DFT results

Calculations on a pair made of substitutional boron on the magnesium site and substitutional boron on the magnesium site (B_Mg–B_Mg) in rock-salt MgO (charge -1, spin 1/2, about C2v symmetry, nucleus: Mg with 6 O at 1.91 to 2.14 Å, 4.4 Å from the atom with the most spin, mean of 2 alike) with DD-PBE0 on HSE06 geometries yield a magnesium-25 quadrupole coupling constant eQV_zz/h of -14.5 MHz and a N↑ − N↓ in the atom's Voronoi cell of 0.006 electrons.
With DD-PBE0 on HSE06 geometries, we obtain for a pair made of substitutional nitrogen on the carbon site and substitutional magnesium on the silicon site (N_C–Mg_Si) in 4H-SiC (4H polytype, charge +1, spin 1, on the hexagonal site of C and the quasi-cubic site of Si, about Cs symmetry, nucleus: Mg with 1 N at 2.04 Å and 3 C at 2.13 to 2.14 Å, part of the defect, 2.13 Å from the atom with the most spin) a magnesium-25 quadrupole coupling constant eQV_zz/h of -8.18 MHz and a N↑ − N↓ in the atom's Voronoi cell of 0.095 electrons.